free-standing (110)-cut membrane of rutile-structured TiO2 (P42/mnm) comprising 4 cationic layers, relaxed in-plane lattice parameters, as-cut surface areas, clean surfaces | r2SCAN on r2SCAN+rVV10 geometries (remark: not checked against measurements; these methods wrongly put other TiO2 phases below rutile) | relative energy E_rel (bulk P42/mnm rutile = 0) 176.5 meV per cation